a Ge vacancy near the interface of GeO2 on Ge(001), 3.5 Å into the Ge from interface 1, at a site bonded to 4 Ge by TASK (remark: one site in one model; shallow levels aren't counted; a nearby site is lower; a lower state of another sort isn't counted) -> thermodynamically stable charge state with the Fermi level at the Ge valence band maximum -1 e, q(E_F = E_C), Ge -3 e